Si-H bond cleavage in SiH(GeH3)2-H (SiGe cluster model) by aqueous HF, 1 M etchant, 3 more waters treated explicitly, associative channel / ωB97M-V/SMD//B3LYP-D4 (remark: this method missed its lab check) / electronic energy of the entrance-channel complex relative to the separated-reactant asymptote: -23.4 kJ mol⁻¹ / electronic energy change from the isolated reactants to the first TS (silicon–fluorine bond formation and 2 hydrogen transfers): 27.9 kJ mol⁻¹ / electronic energy of the adduct intermediate relative to the separated reactants: 25.8 kJ mol⁻¹ / electronic energy of the second transition state (Si–H bond breaking with hydrogen transfer) with respect to the isolated reactants: 48.4 kJ mol⁻¹ / electronic energy of the post-reactive complex measured from the reactants at infinite separation: -59.2 kJ mol⁻¹
OH⁻-induced splitting of Hf(OH)3-OHf(OH)3 (HfO2 model cluster) at its Hf–O bond under aqueous conditions, 2 additional explicit water molecules, 1 M etchant, hydrolysis / ωB97M-V/SMD//B3LYP-D4 (remark: this method missed its lab check; includes the metal's uptake of water; the metal may hold too few waters; forms with a further bridge, which can be much lower, were left out) / electronic energy of the entrance-channel complex relative to the separated-reactant asymptote: -199.3 kJ mol⁻¹ / TS electronic energy relative to free reactants (Hf-O bond breaking): -149.7 kJ mol⁻¹ / electronic energy of the post-reactive complex measured from the reactants at infinite separation: -149.4 kJ mol⁻¹